Computed values

At the r²SCAN on HSE06 geometries level, Au on Si's site next to interstitial H in diamond cubic Si (space group Fd-3m) (charge 0, spin 1, about Cs symmetry, nucleus: Si with 4 Si at 2.36 to 2.37 Å, 6.01 Å from the atom with the most spin, mean of 2 alike) (remark: the ground state is unsure) shows a net spin within the atom's Voronoi cell of 0.033 electrons.